Ni2Zr2GeSb (space group I-42d, no. 122)
functional: r²SCAN
near-Fermi-level density of states (DOS, window half-width ≈ 0.4 eV): 0.386 states/eV per atom